rutile TiO2 with 1 In for Ti and 1 V for Ti in 16 formula units, lowest arrangement found, stress-free, space group Cm, the ideal rutile cell's axes a ≤ b by r2SCAN+rVV10 (remark: not checked against measurements; the cell is polar, so this may be a frozen ferroelectric's response; undoped rutile TiO2 comes out much too soft; includes local shifts around the defects) -> ionic polarization from formal charges 13.7 μC/cm²